| crystal | system | functional | remark | Fermi level above the amorphous InGaZnO4 VBM at which charge states +6 and +5 have equal formation energy [eV] |
|---|---|---|---|---|
| oxygen vacancy with adjacent nitrogen substitution (2 N for 2 O) close to the interface of amorphous SiO2 on amorphous InGaZnO4 (model 2) | a-InGaZnO4 side of interface 1, d = 6.6 Å | HISS | one site in one model; one charge is only metastable; the glass itself may hold the carrier; involves a charge at which two N have bonded as N2 or its anion; includes a wider rearrangement of the stack; an unsure charge correction; the same calculation in HSE06 missed its lab check | 4.37 |